First-principles data

Compound & System & Functional & Remark & Result \\
\hline
reaction of aqueous OH⁻ with Si(SiH$_{3}$)$_{3}$-Br (a cluster model of Si after halogen etching) that breaks the Si-Br bond & microsolvated by 3 additional H2O, c(etchant) = 1 mol/L, direct path without an adduct & ωB97M-V/C-PCM//B3LYP-D4 & this method missed its lab check; rough, as its top isn't a saddle & Gibbs free energy of activation ΔG‡ at 25 °C for the greatest climb from the reactants or any previously reached minimum 41.1 kJ/mol; log10 of the per-bond transition state theory rate in s⁻¹ at 25 °C in 1 M etchant 5.6 \\
splitting of the germanium–hydrogen bond of GeH(SiH$_{3}$)(OH)–H (a cluster mimicking SiGe) by the HF$_{2}$⁻ anion in water & 3 additional explicit water molecules, 1 M etchant, associative mechanism & ωB97M-V/SMD//B3LYP-D4 & this method missed its lab check; ωB97M-V's barriers for Ge and SiGe are far above those from measured etch rates & Gibbs free energy of activation ΔG‡ at 25 °C for the greatest climb from the reactants or any previously reached minimum 115.3 kJ/mol; log10 of the per-bond transition state theory rate in s⁻¹ at 25 °C in 1 M etchant -7.4; Eyring log(k$_{2}$/M⁻¹ s⁻¹) per bond at 25 °C and infinite dilution -7.4 \\
reaction in which H$_{2}$O$_{2}$ oxidizes the Si-Si bond of the silicon model cluster SiH$_{2}$(OH)-SiH$_{2}$SiH$_{3}$ in water & 3 additional explicit water molecules, 1 M etchant, stepwise oxidation & r2SCAN-D4/SMD//B3LYP-D4 & this method missed its lab check & Gibbs free energy of activation ΔG‡ at 25 °C for the greatest climb from the reactants or any previously reached minimum 59.8 kJ/mol; log10 of the per-bond transition state theory rate in s⁻¹ at 25 °C in 1 M etchant 2.3 \\
reaction of the SiO$_{2}$ model cluster Si(OSiH$_{3}$)$_{2}$(OH)-OSiH$_{3}$ with OH⁻ and N(CH$_{3}$)$_{4}$⁺ in water that breaks the Si–O bond & 3 more waters included explicitly, 1 mol dm⁻³ etchant with its components already associated, proceeds associatively & r2SCAN-D4/SMD//B3LYP-D4 & this method missed its lab check & Gibbs free energy of activation ΔG‡ at 25 °C for the greatest climb from the reactants or any previously reached minimum 65.5 kJ/mol; log10 of the reaction rate per bond in 1/s from the Eyring equation at 25 °C with the preassociated etchant complex at 1 M 1.3 \\
the aqueous cleavage of the Sn-O bond of Sn(OH)3-OSn(OH)3 (a cluster model of SnO2) by F⁻ & 3 further explicit waters, etchant at 1 mol/L, an alternative to the lowest path found, a path on which the metal first binds the new group & LC-ωPBE-D3(BJ)/SMD//B3LYP-D4 & this method missed its lab check; the metal has fewer neighbors than in many solids, so may react far more easily than its film; the metal may hold too few waters; ωB97M-V's barriers on metals are below measured ones; forms with a further bridge, which can be much lower, were left out & Gibbs free energy of activation ΔG‡ at 25 °C for the greatest climb from the reactants or any previously reached minimum 49.7 kJ/mol \\
aqueous cleavage of the Si-F bond of Si(OH)3-F by water (helped by NH4⁺) & 3 additional explicit water molecules, 1 M etchant, associative mechanism & PBE0-D3(BJ)/SMD//B3LYP-D4 & this method missed its lab check & Gibbs free energy of activation ΔG‡ at 25 °C for the greatest climb from the reactants or any previously reached minimum 72.1 kJ/mol; log10 of the per-bond transition state theory rate in s⁻¹ at 25 °C in 1 M etchant 0.2 \\
the aqueous cleavage of the Si-Br bond of SiH2(SiH3)-Br (a cluster model of silicon after a halogen's etch) by OH⁻ & 3 further explicit waters, etchant at 1 mol/L, direct path with no adduct & ωB97M-V/SMD//B3LYP-D4 & this method missed its lab check; rough, as its top isn't a saddle & Gibbs free energy of activation ΔG‡ at 25 °C for the greatest climb from the reactants or any previously reached minimum 31.1 kJ/mol; log10 of the per-bond transition state theory rate in s⁻¹ at 25 °C in 1 M etchant 7.3; Eyring log(k$_{2}$/M⁻¹ s⁻¹) per bond at 25 °C and infinite dilution 7.3 \\
aqueous-phase hydrolysis of the In-O linkage by H$_{3}$O⁺ in the InF$_{2}$(H$_{2}$O)-OIn(OH)$_{2}$(H$_{2}$O) cluster representing In$_{2}$O$_{3}$ & 3 additional explicit water molecules, 1 M etchant, hydrolysis & PBE0-D3(BJ)/SMD//B3LYP-D4 & this method missed its lab check; the metal has fewer neighbors than in many solids, so may react far more easily than its film; the metal may hold too few waters; ωB97M-V's barriers on metals are below measured ones; forms with a further bridge, which can be much lower, were left out & Gibbs free energy of activation ΔG‡ at 25 °C for the greatest climb from the reactants or any previously reached minimum 43.4 kJ/mol; log10 of the per-bond transition state theory rate in s⁻¹ at 25 °C in 1 M etchant 5.2 \\
rupture of the Si–N linkage upon H$_{2}$PO$_{4}$⁻ attack on Si(NH$_{2}$)$_{3}$–NHSiH$_{3}$ (a molecular model of silicon nitride) in aqueous media & 3 additional explicit water molecules, 1 M etchant, associative mechanism & ωB97M-V/SMD//B3LYP-D4 & this method missed its lab check; probably overstates the barrier, as another protonated group would leave first; ωB97M-V's Si-N barriers are far below those from measured etch rates & overall free-energy barrier ΔG‡ (25 °C, largest climb from the reactants or any earlier minimum, even an off-pathway one) 45.2 kJ/mol; log10 of the per-bond transition state theory rate in s⁻¹ at 25 °C in 1 M etchant 4.9 \\
breaking of the Si–N linkage by the OH⁻ ion in water for hydrogen-rich nitride or polysilazane modeled as the SiH$_{2}$(NH$_{2}$)-NHSiH$_{3}$ cluster & 3 extra explicit H2O, [etchant] = 1 M, associative alternative to the lowest pathway found & PBE0-D3(BJ)/SMD//B3LYP-D4 & this method missed its lab check; ωB97M-V's Si-N barriers are far below those from measured etch rates & Gibbs free energy of activation ΔG‡ at 25 °C for the greatest climb from the reactants or any previously reached minimum 50.1 kJ/mol \\
SiH(SiH$_{3}$)$_{2}$-H + H$_{2}$O$_{2}$ reaction (aqueous Si-H oxidation, cluster model of Si) & etchant conc. 1 M, 3 added explicit waters, alternate to the lowest path located, single-step oxidation mechanism & ωB97M-V/SMD//B3LYP-D4 & this method missed its lab check; a closed shell was kept, though an open one is lower; probably too high, as this functional overestimates saddles with a long O-O bond & Gibbs free energy of activation ΔG‡ at 25 °C for the greatest climb from the reactants or any previously reached minimum 183.4 kJ/mol \\
the aqueous cleavage of the Si-O bond of Si(OSiH3)F2-OSiH3 (a cluster model of SiO2) by HF & 3 further explicit waters, etchant at 1 mol/L, associative path & ωB97M-V/SMD//B3LYP-D4 & this method missed its lab check & Gibbs free energy of activation ΔG‡ at 25 °C for the greatest climb from the reactants or any previously reached minimum 42.0 kJ/mol; log10 of the per-bond transition state theory rate in s⁻¹ at 25 °C in 1 M etchant 5.4; Eyring log(k$_{2}$/M⁻¹ s⁻¹) per bond at 25 °C and infinite dilution 5.4 \\
Si–C bond cleavage in Si(CH$_{2}$SiH$_{3}$)F$_{2}$-CH$_{2}$SiH$_{3}$ (SiC or SiCO cluster model) via acid hydrolysis with H$_{3}$O⁺ in water & microsolvated by 3 additional H2O, c(etchant) = 1 mol/L, direct path without an adduct & ωB97M-V/C-PCM//B3LYP-D4 & this method missed its lab check; probably too high, as the hydronium must stay beside the bond & Gibbs free energy of activation ΔG‡ at 25 °C for the greatest climb from the reactants or any previously reached minimum 190.8 kJ/mol; log10 of the per-bond transition state theory rate in s⁻¹ at 25 °C in 1 M etchant -20.6 \\
aqueous reaction in which water splits the Si-O bond of the Sn-silicate cluster Si(OH)$_{3}$-OSn(OH)$_{3}$ & extra explicit H2O: 3, medium: pure water, path: associative, not the lowest found & r2SCAN-D4/SMD//B3LYP-D4 & this method missed its lab check; the metal has fewer neighbors than in many solids, so may react far more easily than its film; the metal may hold too few waters; forms with a further bridge, which can be much lower, were left out & Gibbs free energy of activation ΔG‡ at 25 °C for the greatest climb from the reactants or any previously reached minimum 61.6 kJ/mol \\
the aqueous cleavage of the Si-O bond of Si(OH)3-OSiH3 (a cluster model of SiO2) by HF2⁻ & 3 further explicit waters, etchant at 1 mol/L, associative path & PBE0-D3(BJ)/SMD//B3LYP-D4 & this method missed its lab check & Gibbs free energy of activation ΔG‡ at 25 °C for the greatest climb from the reactants or any previously reached minimum 47.8 kJ/mol; log10 of the per-bond transition state theory rate in s⁻¹ at 25 °C in 1 M etchant 4.4 \\
aqueous-phase oxidation of SiH$_{3}$-GeH$_{3}$ (a cluster representing SiGe) at the Si-Ge bond by the HO$_{2}$⁻ ion & 3 additional explicit water molecules, 1 M etchant, stepwise oxidation & DLPNO-CCSD(T)/CBS//B3LYP-D4 plus ωB97M-V/SMD solvation & this method missed its lab check; ωB97M-V's barriers for Ge and SiGe are far above those from measured etch rates & Gibbs free energy of activation ΔG‡ at 25 °C for the greatest climb from the reactants or any previously reached minimum 38.3 kJ/mol; log10 of the per-bond transition state theory rate in s⁻¹ at 25 °C in 1 M etchant 6.1 \\